Calculated properties

## Ti$_{2}$ZrAl$_{5}$ in I4/mmm
PBEsol results
ΔH$_{f}$: -0.5 eV/atom

## ordered Sr$_{2}$Sb$_{0.5}$As$_{0.5}$ in Cmcm
HSE06 results
ΔH$_{f}$: -1.0 eV/atom

## SrMg$_{2}$P$_{2}$O$_{8}$ in P$\bar{3}$
LDA results
remark: doubtful: it includes the strain energy of another functional's geometry
ΔH$_{f}$: -3.0 eV/atom

## Al$_{3}$As$_{2}$Sb in Imm2
PET-OMat-S (machine-learned potential) results
ΔH$_{f}$: -0.4 eV/atom

## Ag$_{2}$In$_{3}$Sn in Fmm2
PET-OMat-S (machine-learned potential) results
ΔH$_{f}$: 0.0 eV/atom

## ordered Mg$_{0.5}$Zn$_{0.5}$Se$_{0.25}$S$_{0.75}$ in C2
r²SCAN+D3(BJ) results
remark: doubtful: it includes the strain energy of another functional's geometry
ΔH$_{f}$: -1.3 eV/atom

## PbGeSi$_{6}$ in Cm
LDA results
ΔH$_{f}$: 0.1 eV/atom

## Bi$_{3}$SbTe$_{6}$ in Cm
rVV10 results
ΔH$_{f}$: -0.2 eV/atom

## Fr$_{2}$ZnF$_{4}$ in I4/mmm
PBEsol results
ΔH$_{f}$: -2.5 eV/atom

## Mg5VO6 in C2/m
r²SCAN+rVV10 results
ΔH$_{f}$: -2.9 eV/atom

## Ga$_{6}$NPSb$_{4}$ in Pmm2
PET-OMat-S (machine-learned potential) results
ΔH$_{f}$: -0.1 eV/atom

## MgAg$_{2}$SnTe$_{4}$ in I$\bar{4}$2m
AM05 results
remark: doubtful: it includes the strain energy of another functional's geometry
ΔH$_{f}$: -0.3 eV/atom

## CaY2InC in P4/mmm
r2SCAN results
ΔH$_{f}$: -0.5 eV/atom

## TaVSiC$_{3}$ in P3m1
SCAN+rVV10 results
ΔH$_{f}$: 0.0 eV/atom

## LaAgO$_{2}$ in P6$_{3}$/mmc
SevenNet-0 (machine-learned potential) results
ΔH$_{f}$: -2.2 eV/atom

## Zr3Si in Pm-3n
PBEsol results
ΔH$_{f}$: -0.4 eV/atom
lab value: Zr3Si (P42/n): formation enthalpy = -52 kcal/mol (single crystal, 298.15 K)

## ordered ZrMoAl$_{0.75}$Ga$_{0.25}$ in Amm2
r2SCAN results
ΔH$_{f}$: -0.3 eV/atom

## ordered In$_{0.25}$Ga$_{0.75}$SeI in P1
HSE06+D3(BJ) results
ΔH$_{f}$: -0.8 eV/atom

## ReB2-type ruthenium diboride
LDA results
ΔH$_{f}$: -0.3 eV/atom

## TaGeAs in I4mm
LDA results
ΔH$_{f}$: -0.3 eV/atom

## CsInBr$_{3}$ in Fm$\bar{3}$m
PBEsol+D3(BJ) results
remark: doubtful: it includes the strain energy of another functional's geometry
ΔH$_{f}$: -1.5 eV/atom

## Sc$_{6}$BiSbPS$_{3}$ in C2
PET-OMAD-S (machine-learned potential) results
ΔH$_{f}$: -1.5 eV/atom

## ordered Y$_{2}$Se$_{1.5}$S$_{0.5}$Te in C2
r²SCAN+SOC results
ΔH$_{f}$: -2.1 eV/atom

## Nb$_{3}$W$_{2}$Mo$_{4}$ in P$\bar{3}$m1
HSE06 results
remark: doubtful: it includes the strain energy of another functional's geometry
ΔH$_{f}$: -0.1 eV/atom